Simulation summary

Within PBEsol on HSE06 geometries, substitutional Ca on the Hf site paired with substitutional Zr on the Hf site in monoclinic HfO2 (P21/c, #14) (charge -1, spin 1/2, about C1 symmetry, nucleus: Hf with 7 O at 2.04 to 2.24 Å, 3.2 Å from the atom with the most spin) (remark: this charge is never the stable one; the isotropic part lacks core polarization) is found to have an A_iso(¹⁷⁷Hf) of -5.95 MHz and an axial part (A∥ − A_iso)/2 of the ¹⁷⁷Hf hyperfine tensor of -0.20 MHz.